With rev-vdW-DF2//r2SCAN+rVV10, we obtain for the reaction InMe3 → InMe2* + Me* (InMe3 = trimethylindium) at a full inhibitor layer of butanethiol (bound by BuSH → C4H9S* + ½ H2; 5.6 per nm²), less one molecule per cell, on clean TiN(100) surface (1.78 nm² of surface per supercell) (remark: not checked against measurements; from a constrained structure, not a true saddle; the inhibitors move aside, over an unknown barrier; the reference layer relaxed to a lower form; the top may be a constrained point on the way into the layer) a transition-state energy referenced to the reactants at infinite separation of 0.72 eV and a ΔE‡ shift of the TS level by the inhibitor (inhibited − uninhibited, best site on each) of 1.22 eV.
Calculations on (cyclopentadienyl)indium adsorbed on a full inhibitor layer of (dimethylamino)trimethylsilane (bound by SiMe3(NMe2) + H* → SiC3H9* + C2H7N; 2.5 per nm²), less one molecule per cell, on amorphous HfO2 with 6.7 OH per nm² (1.19 nm² cell) with HSE06-D3(BJ)//r2SCAN+rVV10 (remark: not checked against measurements; one patch of a glass that a learned potential made) yield a molecular adsorption energy (negative if bound) of -0.92 eV.
With transition-state theory on rev-vdW-DF2//r2SCAN+rVV10, we obtain for the reaction [C4H9S]* + Ta(NtBu)(NMe2)3 → NMe2* + [C4H9S]Ta(NtBu)(NMe2)2 (Ta(NtBu)(NMe2)3 = (tert-butylimido)tris(dimethylamido)tantalum) at a full inhibitor layer of butanethiol (bound by BuSH → C4H9S* + ½ H2; 6.1 per nm²) on W (110), bare (10 Pa gas pressure, 1.48 nm² cell) (remark: not checked against measurements; an inhibitor lifts off the surface, over an unknown barrier; from a constrained structure, not a true saddle; with estimated vibrations) a lg(k/s⁻¹) for the reaction starting from the adsorbed state, 250 °C of -82.9.
Calculations on Si(NCO)4 adsorbed on a full inhibitor layer of (dimethylamino)trimethylsilane (bound by SiMe3(NMe2) + H* → SiC3H9* + C2H7N; 0.7 per nm²) on methylated amorphous SiO2 (a model of SiOCH), with 2.8 Si-CH3 and 1.4 OH per nm² (1.45 nm² cell) with transition-state theory on r2SCAN+rVV10 (remark: not checked against measurements; one patch of a glass that a learned potential made; the slab may have a lower form; with estimated vibrations) yield an Arrhenius activation energy of molecular desorption at 250 °C of 0.66 eV, a lg(A/s⁻¹) for desorption of the undissociated molecule, T = 250 °C of 17.8, a base-10 logarithm of the rate constant for desorption of the intact molecule in s⁻¹ at 150 °C of 9.9, a base-10 logarithm of the rate constant for desorption of the intact molecule in s⁻¹ at 250 °C of 11.4 and a base-10 logarithm of the rate constant for desorption of the intact molecule in s⁻¹ at 350 °C of 12.4.